First-principles data

Crystal & Space group & System & experiment & Functional & Remark & Result \\
\hline
FeNi2Ga & P4/mmm & - & FeNi2Ga (orthorhombic martensite): saturation moment per atom = 0.792 μB (5 K) & mTASK & - & net moment 0.96 μB per atom \\
CsRbMgCrH6 & P3m1 & spins alternating (10-10) planes & - & r2SCAN meta-GGA & - & density 2.964 g/cm³; mean distance to the nearest neighbour 2.059 Å \\
HfO3Zn & R3c, #161 & - & - & DFT (PBEsol) & - & mean electron mass 0.39 electron masses \\
NiP2U & P4/nmm, #129 & +1.5% biaxial strain parallel to (001) & - & PET-OMat-S (machine-learned potential) & - & volume 16.0 Å³ per atom \\
AlIn3Mo2Sc & Cm, #8 & - & - & DFT (PBEsol) & - & density of states within about 0.4 eV of the Fermi level 0.565 states/eV per atom; shear modulus (Hill average) 62.45 GPa; Young's modulus (Hill average) 160.4 GPa; highest zone-centre vibration of the computed cell 324.1 cm⁻¹; energy relative to the Fmm2 order 1.753 meV/atom; Poisson's ratio (Hill average) 0.284 \\
quaternary Heusler CoMnRhSn & F-43m, #216 & - & - & DFT-LDA & - & density of states within about 0.2 eV of the Fermi level 0.341 states/eV per atom; mean Fermi velocity 5.352 10⁵ m/s; spin polarisation near the Fermi level 59.11 %; largest spin moment on one atom 3.324 μB \\
HfNi7 & P-6m2, #187 & - & - & mBEEF & - & net moment 0.34 μB per atom \\
ordered Mg0.25Hg0.25Zn0.5Te & R3m, #160 & - & - & MACE-MPA-0+D3(BJ) (machine-learned potential) & - & volume 31.4 Å³ per atom \\
AlAs3Ga4N2 & R3m, #160 & -1% [1-100] uniaxial strain & - & r2SCAN meta-GGA & - & volume 17.6 Å³ per atom \\
anticotunnite dilithium oxide & - & +1.5% [001] uniaxial strain & - & PET-MAD-S 1.6+D3(BJ) (machine-learned potential) & - & energy relative to the unstrained cell 0.813 meV/atom; uniaxial stress, positive in tension 2.332 GPa \\
GeO8Rb2Se2 & R-3m, #166 & - & - & r2SCAN meta-GGA & - & energy of formation -1.18 eV per atom \\
Ca5B3O9F & Cm & +4.5% shear strain between [100] and [010] & - & r2SCAN meta-GGA & - & mean distance to the nearest neighbour 1.688 Å; shortest distance from F to its first shell of neighbours 2.349 Å; longest distance from F to its first shell of neighbours 2.457 Å \\
Mn6STe5 & R3, #146 & -0.8% [11-20] uniaxial strain & - & HISS & - & volume 24.0 Å³ per atom \\
AgCu3Ge4Zr2 & C222, #21 & - & - & DFT-LDA & doubtful: it includes the strain energy of another functional's geometry & energy of formation -0.25 eV per atom \\
InSiTe3 & P-31m, #162 & +4.5% [11-20]/[1-100] shear strain & - & r2SCAN meta-GGA & - & median energy of the optical transitions 3.595 eV \\
Sn3Te4 & R-3m, #166 & +1.5% biaxial strain parallel to (0001) & - & HSE06 hybrid DFT & - & computed band gap 0.00 eV \\
C6H12As2O8 & P-1, #2 & - & - & r²SCAN+D3(BJ) & doubtful & mean electron mass 1.62 electron masses \\
MnO4Pd & P21/c, #14 & - & - & SevenNet-l3i5 (machine-learned potential) & - & volume 10.6 Å³ per atom \\
BiC3Ti4 & R-3m, #166 & - & - & PET-OMAD-S (machine-learned potential) & - & elastic constant C44 57.05 GPa; Poisson's ratio (Hill average) 0.286; longitudinal speed of sound in a polycrystal 6.187 km/s; transverse speed of sound in a polycrystal 3.385 km/s; elastic Debye temperature 482.1 K \\
BrCN & Pmmn, #59 & -1.6% biaxial strain parallel to (010) & - & r²SCAN+D3(BJ) & - & energy relative to the unstrained cell 1.489 meV/atom; mean in-plane stress, positive in tension -0.731 GPa \\
Ge2Si4Ti2W & C2/m, #12 & - & - & r2SCAN meta-GGA & - & density of states within about 0.2 eV of the Fermi level 0.412 states/eV per atom \\
MnPd5 & Amm2, #38 & -0.75% [100] uniaxial strain & - & DFT (PBEsol) & - & density of states within about 0.4 eV of the Fermi level 1.302 states/eV per atom; energy relative to the unstrained cell 0.440 meV/atom; uniaxial stress, positive in tension -1.437 GPa \\
ordered Rb0.5Cs0.5ScS2 & P-6m2, #187 & - & - & DFT (PBEsol) & - & computed band gap 1.58 eV \\
Al3As2GaNP & Cm, #8 & - & - & PET-OMAD-S+D3(BJ) (machine-learned potential) & - & volume 18.0 Å³ per atom \\